First-principles data

* substitutional P on Sc sites at the Al₃Sc(111)/TiN(111) interface (N-terminated TiN), 1 solute per 0.87 nm², 1:4 surface unit cell match, twist angle 0°, TiN strain -3.4% and -3.4%: r2SCAN meta-GGA (remark: not checked against measurements; an idealized interface, with no sites tried inside the TiN) E_seg at the most stable segregation site, relative to a substitutional site in bulk Al₃Sc (negative if bound) -0.77 eV